Calculated properties

When single Cs atom on free-standing monolayer 1H-WSe2 with a V_WSe3 vacancy complex (one W and three neighbouring Se, cut from the upper face) is calculated with rev-vdW-DF2 on r²SCAN+rVV10 geometries (remark: not checked against measurements; the saddle is unconfirmed), the penetration barrier from above, relative to the landing site is 3.99 eV and the penetration barrier from below, relative to the landing site is 3.97 eV. When an aniline adsorbate on the otherwise clean TaC(100) surface (adsorbed without dissociation, 0.78/nm²) is calculated with r²SCAN+rVV10, the substrate deformation energy E_def,sub is 0.10 eV, the adsorbate contribution to the deformation energy is 0.05 eV, the interaction energy of adsorbate and substrate frozen in their adsorbed geometries is -1.71 eV and the ΔEc,nl on adsorption (nonlocal dispersion term) is -0.58 eV. We ran harmonic transition-state theory on r²SCAN+rVV10//rev-vdW-DF2 on the reaction H2* + F* → HF* + H* on Si-terminated Mo5Si3(110) (remark: the same calculation in rev-vdW-DF2 missed its lab check on barriers; DFT didn't follow the whole path) and found that its log10 of the forward reaction rate per site in s⁻¹ at unit coverages and 200 °C is 0.6, its log10 of the forward reaction rate per site in s⁻¹ at unit coverages and 300 °C is 2.3, its log10 of the forward reaction rate per site in s⁻¹ at unit coverages and 400 °C is 3.5 and its log10 of the site-normalized backward rate constant in s⁻¹ at unit coverages, 300 °C is 8.7. When one Cl atom replacing one O atom in amorphous In-Ga-Zn oxide (In:Ga:Zn atomic ratio 4:2:3) is calculated with HISS (remark: a learned potential made the glass; not checked against measurements; a lower hop is often missed; one hop doesn't show how mobile it is), the standard deviation over sites of the lowest single-hop barrier for Cl migration, charge +1 is 0.49 eV. We ran r²SCAN on HSE06 geometries on a Zr–K defect pair (Zr_Si–K_i) in α-quartz silicon(IV) oxide [P3221] (charge 0, spin 1/2, about C1 symmetry, nucleus: Zr with 4 O at 1.98 to 2.03 Å, part of the defect and with the most spin) (remark: not checked against measurements; this charge is never the stable one) and found that its ⁹¹Zr nuclear quadrupole coupling constant (NQCC) is -63.9 MHz. We ran hybrid DFT (HSE06) on a missing O atom (V_O) in wurtzite beryllium monoxide (μ_tot(q = 0) = 0 μB, μ_tot(q = -1) = 1 μB) (remark: one charge is never the lowest (negative U)) and found that its configuration coordinate displacement ΔQ for the 0/-1 transition is 1.36 amu^½ Å and its largest single-atom relaxation between charge states 0 and -1 is 0.20 Å. We ran LAK with a full core hole on r²SCAN geometries on an O atom (of a hydroxyl; neighbours Ga at 1.98 Å (which has 5 O), In at 2.32 Å (5 O), In at 2.34 Å (5 O); H at 0.986 Å; 0.99 Å from the defect) at interstitial H (charge +1; as a hydroxyl; nearest metals Ga at 2.4 Å, In at 2.7 Å, In at 2.8 Å, Ga at 2.9 Å and Zn at 3.0 Å) in a-InGaZnO (In:Ga:Zn = 2:1:1) (broadening of 1 eV, energy axis shifted so the ZnO peak matches experiment) (remark: such values missed their lab check; a learned potential made the glass) and found that its O K-edge absorption onset at a cross section of 0.25 Mb is 533.55 eV, its normalized first moment of the O K-edge XAS spectrum over 528–548 eV is 539.50 eV, its O K-edge NEXAFS peak position (1st of 3) is 536.6 eV, its absorption peak position E_peak at the O K edge (peak 2 of 3) is 540.2 eV and its O K-edge absorption peak energy (3rd of 3 peaks) is 546.6 eV. We ran ωB97M-V//r²SCAN+rVV10 on trifluoroacetylacetone (enol) adsorbed on Si(111), with one H on each top Si atom (adsorbed without dissociation, 0.87/nm²) (remark: not checked against measurements; at best metastable, as a reacted form is lower in r2SCAN+rVV10) and found that its adsorption energy E_ads (negative = exothermic) is -0.44 eV. When N2H4* → 2 NH2* on C2H5-precovered Ru(0001) (5.9 C2H5/nm²) (slab area 1.02 × 10⁻¹⁴ cm² per cell) is calculated with harmonic transition-state theory on RPBE//rev-vdW-DF2 (remark: any barrier to entering the layer is left out), the log10 γ (reaction probability per gas-phase collision with the surface, no blocking by the layer, 300 °C) is -13.4. When anti-site disordering in YAl [Cmcm] (degree of long-range order η = 0.75, 1 for perfect order, 0 for a random alloy, no lattice vibrations, isotropic average) is calculated with PBEsol + Kubo-Greenwood (remark: not checked against measurements; even the perfect host changes shape in PBEsol, so it may not keep this structure; the lattice partly rebuilt itself on relaxing; a cell changed shape, which a film might not allow), the electrical resistivity in the T → 0 limit is 178 uOhm cm. We ran r²SCAN with a full core hole on an O atom (of a hydroxyl; neighbours Zn at 2.04 Å (which has 4 O), In at 2.21 Å (6 O), In at 2.27 Å (5 O); H at 0.981 Å; 0.98 Å from the defect) at interstitial H (charge +1; as a hydroxyl; nearest metals Zn at 2.4 Å, Zn at 2.5 Å, In at 2.6 Å, In at 2.7 Å and In at 2.9 Å) in a-InZnO (In:Zn = 2:1) (remark: such values missed their lab check; a learned potential made the glass) and found that its ΔE_onset (O K-edge XAS, relative to the same atom without the defect) is 2.32 eV and its O K-edge absorption centroid shift relative to the same atom without the defect is 0.97 eV. We ran ωB97X-D3(BJ) on the transition state of the gas-phase ligand exchange TaI5 + Al(N(CH3)2)3 → Ta(N(CH3)2)I4 + Al(N(CH3)2)2I (reaction step 2 of 2 on the singlet potential energy surface) and found that its imaginary-mode wavenumber (magnitude) is 54 1/cm and its overall charge on the first reactant's atoms by Hirshfeld (stockholder) partitioning is -0.12 e. We ran hybrid DFT (HSE06) on a Si dangling bond back-bonded to three C atoms near the SiO2/4H-SiC(11-20) interface (0.8 Å into the 4H-SiC from interface 1, total charge 0, reaction: Si-H + H2O → Si-OH + H2) (remark: one path at one site in one model; the products have a lower arrangement; not checked against measurements) and found that its FS energy vs. lone neutral passivated center and H2O(g) is 1.19 eV. When an O atom (bonded to 3 In; 3.35 Å from the defect) at interstitial H (charge +1; as a hydroxyl; nearest metals Zn at 2.4 Å, Zn at 2.5 Å, Zn at 2.5 Å, In at 2.6 Å and In at 2.7 Å) in a-InGaZnO (In:Ga:Zn = 5:1:3) is calculated with HSE06 on r²SCAN geometries (remark: such values missed their lab check; a learned potential made the glass; the structure isn't a minimum in HSE06; includes a lasting rearrangement of the glass), the C_Q (e²qQ/h) of ¹⁷O is 5.98 MHz. When Al_2 cluster on bare TiSi2(001) with the C54 (Strukturbericht) structure (lowest-energy structure found, unreacted with the surface) is calculated with RPBE (remark: the same calculation in r2SCAN+rVV10 missed its lab check; the thin slab distorts; the surface is metastable, as it has a lower form), the energy per atom relative to the bulk metal is 0.09 eV and the per-atom atomisation energy of the adsorbed cluster into gas-phase atoms, leaving the clean slab is 3.07 eV. When an O atom (bonded to 3 Zn at 1.94 to 2.08 Å and 1 In at 2.21 Å; 4.9 Å from the defect's centre; 3.3 Å into the amorphous InGaZn4O7 from the interface) at an O vacancy with added N (charge +2; spin moment 1 μB; 0.6 Å into the amorphous HfO2 from the interface) in a stack of non-crystalline HfO2 layer over a non-crystalline InGaZn4O7 underlayer is calculated with HSE06 ΔSCF (remark: atoms' shifts narrowly missed their lab check; one small model of the interface; the mean of any spin-split line; includes a wider rearrangement of the stack), the change in the same atom's O 1s binding energy on introducing the defect is 0.59 eV. When BF3 adsorbed on Pt(111) is calculated with optB88-vdW//rev-vdW-DF2 (remark: the same calculation in rev-vdW-DF2 missed its lab check), the E_ads (negative if bound) is -0.28 eV and the ΔEf (vs. HF(g), BH3(g), H2(g)) is -4.50 eV. We ran ωB97M-V/SMD//B3LYP-D4 on HF-mediated W–O bond scission in the WO3 model cluster WO2(OH)-OWO2OH in water (no extra explicit waters, [etchant] = 1 mol/L, route where the incoming group first coordinates the metal) (remark: this method missed its lab check; includes the metal's uptake of water; the metal may hold too few waters; forms with a further bridge, which can be much lower, were left out) and found that its reactant complex (RC) electronic energy relative to infinitely separated reactants is -30.0 kJ mol⁻¹, its electronic energy of TS1 (W–F bond formation and H transfer) relative to the separated reactants is -10.6 kJ mol⁻¹, its electronic energy of the uncleaved intermediate with a new non-water group attached to the metal, relative to the sum of the isolated reactant energies is -80.9 kJ mol⁻¹, its electronic energy of the second transition state (W–O bond breaking) with respect to the isolated reactants is -35.9 kJ mol⁻¹ and its electronic energy of the post-reaction complex with respect to the separated reactants is -35.4 kJ mol⁻¹. When Rh on Ti's site in alpha-Ti [P63/mmc] is calculated with DFT (PBEsol) (remark: this method missed its lab check), the minimum principal component of the elastic dipole tensor (positive = expansive) is -4.8 eV, the middle principal value of the elastic dipole tensor Pij (positive = expands the crystal) is -3.6 eV and the maximum eigenvalue of the elastic dipole tensor Pij (positive = expansive) is -3.6 eV. When an O vacancy near the interface of HfO2/SiO2 on Si(001) (model 2) (a-HfO2, 1.1 Å from interface 3 = 2nd SiO2/HfO2 interface, 2×Hf, 1×Si bonded) is calculated with hybrid DFT (HSE06) (remark: one site in one model), the spin-only total magnetic moment of the supercell, charge state +2 is 0.00 Bohr magnetons and the minimum Hf–Hf distance across the vacancy (q = +2) is 3.32 Å. We ran DFT (PBEsol) on grain-boundary diffusion of Th in the fcc Ir Σ5 (001) twist boundary (remark: the same calculation in r2SCAN missed its lab check) and found that its Th–V pair migration energy along [310] (Ir sites) is 4.65 eV and its Th–V pair migration energy along [-130] (Ir sites) is 4.65 eV. When a bilayer of GaSe-type GaInTe2 (Te-Ga-In-Te from the bottom) on GaSe-type GaInTe2 (Te-In-Ga-Te from the bottom) sliding from AbbA BccB to AbbA CaaC stacking (atomic planes listed from the bottom, A/B/C for anions and a/b/c for cations) is calculated with rev-vdW-DF2 (remark: not checked against measurements; sensitive to the choice of valence shells), the γDW (shear, Frenkel-Kontorova) is 0.695 eV/nm, the FK-model line energy of a tensile stacking boundary is 1.123 eV/nm and the tensile domain-wall width w from the Frenkel-Kontorova (FK) model is 5.42 nm. When a Si–Ti defect pair (Si_Zr–Ti_Zr) in monoclinic zirconium(IV) oxide [P21/c] (charge +1, spin 1/2, about C1 symmetry, nucleus: Zr with 7 O at 2.02 to 2.46 Å, 2.12 Å from the atom with the most spin) is calculated with PBEsol on HSE06 geometries (remark: a lower, rearranged state exists; the isotropic part is numerically unsure by about 3 MHz; the isotropic part lacks core polarization), the a_iso(⁹¹Zr) is 9.11 MHz. When carbon grain-boundary diffusion along the CSL Σ5 (210)[001] symmetric tilt boundary in face-centred cubic copper is calculated with RPBE (remark: the same calculation in r2SCAN missed its lab check), the segregation energy from the energetically most favorable site in bulk copper (negative if exothermic) is -0.53 eV. We ran transition-state theory on HSE06//r²SCAN+rVV10 with r²SCAN+rVV10's prefactor on the Pb adatom on single-layer 1T-HfS2 (remark: the same calculation in r2SCAN+rVV10 missed its lab check on barriers; the program warned about an electronic state; may depend on the cell and k-mesh) and found that its rate constant k_hop(25 °C) per path, easiest direction is 9.8e+06 s⁻¹, its rate constant k_hop(100 °C) per path, easiest direction is 1.2e+08 s⁻¹, its rate constant k_hop(250 °C) per path, easiest direction is 2.2e+09 s⁻¹ and its rate constant k_hop(400 °C) per path, easiest direction is 1.1e+10 s⁻¹. We ran PBE0-D3(BJ)/SMD//B3LYP-D4 on the Si-H bond of Si(OSiH3)2(SiH3)-H, a model cluster for native silicon oxide, oxidized by aqueous ClO⁻ (with 3 extra water molecules treated explicitly, 1 mol L⁻¹ etchant, oxidation via a multistep mechanism) (remark: this method missed its lab check; only the oxidant's O transfer was searched, and its Cl transfer may be much faster) and found that its activation free energy at 25 °C (largest rise from the reactants or any earlier minimum) is 57.0 kJ mol⁻¹ and its log10 of the reaction rate per bond in 1/s from the Eyring equation at 25 °C with 1 M etchant is 2.8. When a F–Zr defect pair (F_O–Zr_Y) in C-type yttrium sesquioxide (charge -1, spin 1/2, on the Y site with 6 O at a mean 2.28 Å, about C1 symmetry, nucleus: Y with 6 O at 2.24 to 2.38 Å, 3.71 Å from the atom with the most spin) is calculated with DD-PBE0 on HSE06 geometries (remark: hardly checked against measurements for such a metal; the orbital term is left out, and may be large; the isotropic part lacks core polarization), the ⁸⁹Y Fermi contact coupling a_iso is -21.7 MHz and the ⁸⁹Y dipolar hyperfine coupling constant T (A∥ = A_iso + 2T) is -2.97 MHz. When a Ga atom (neighbours O at 1.85, 1.86, 1.87 and 1.87 Å; nearest metal In at 3.03 Å; 4.89 Å from the defect) at an O vacancy holding one H (charge 0; as H on metal; the missing O was bonded to 2 In and 1 Ga; nearest metals Ga at 1.8 Å, In at 2.4 Å, In at 2.5 Å, Ga at 3.1 Å and Zn at 3.2 Å) in a-InGaZnO (In:Ga:Zn = 3:1:2) is calculated with HSE06 on r²SCAN geometries (remark: not checked against measurements; a learned potential made the glass; it may ionize in a larger cell; this method's Ga and In couplings were 30 to 70% too small in two measured radicals; the isotropic part lacks core polarization; this form is never the stable one in HSE06), the A_iso(⁶⁹Ga) is 99.0 MHz, the principal ⁶⁹Ga hyperfine coupling constant of smallest magnitude is 95.0 MHz, the principal value of A(⁶⁹Ga) with the second-largest magnitude is 96.0 MHz and the largest-magnitude ⁶⁹Ga A-tensor principal component is 106 MHz. When Ga on Ge's site next to Si on Ge's site in diamond-cubic Ge [Fd-3m] (at the measured lattice, charge -1, C3v symmetry, local vibrational mode: the highest of 2, mainly a stretch of Ga-Si) is calculated with hybrid DFT (HSE06), the harmonic frequency calculated in the 64-atom host supercell with one k-point is 398 1/cm. We ran DD-r²SCAN on an As–H defect pair (As_Si–H_i) in 4H-carborundum (quasi-cubic (k) Si site, total magnetic moment 1 μB for q = +1 and 0 μB for q = 0, metastable configuration for q = 0) (remark: one charge is never the lowest (negative U)) and found that its E(+1/0) - E_VBM is 1.51 eV and its E_CBM - E(+1/0) is 1.99 eV. We ran r²SCAN+rVV10 on the etch step (*N)2(*NH)SiF + HCl(g) → (*N)(*NH)SiClF + *NH (HCl breaking the Si-N back bond (to *N)) on β-Si3N4(0001) with 6.0 F and 6.0 NH per nm² (1.50 nm² cell) (remark: the saddle covers only a later part of the step) and found that its Si-Cl distance at the transition state (a bond that the reaction forms) is 2.13 Å, its N-H distance at the transition state (a bond that the reaction forms) is 1.02 Å, its chlorine–hydrogen separation in the transition state for the bond that breaks is 3.83 Å and its silicon–nitrogen separation in the transition state for the bond that breaks is 2.48 Å. We ran hybrid DFT (HSE06) on a P–Ti defect pair (P_Si–Ti_Hf) in hafnon (hafnium(IV) silicate) (charge 0, spin 1/2, about C2v symmetry, nucleus: O with 1 Si at 1.63 Å, 1 Ti at 2.09 Å and 1 Hf at 2.21 Å, 2.09 Å from the atom with the most spin, mean of 2 alike) and found that its ¹⁷O hyperfine coupling (Axx + Ayy + Azz)/3 is 5.49 MHz, its ¹⁷O anisotropic hfi parameter (A∥ − a)/2 is -1.24 MHz, its site spin magnetisation (Voronoi-cell integration) is 0.014 electrons, its site-projected net spin of s character (PAW sphere) is -0.001 electrons and its l = 1 component of the spin population in the atom's PAW sphere is -0.001 electrons.